Calculated properties

Bi3SbTe6 in R3m by HSE06 → computed band gap 1.0 eV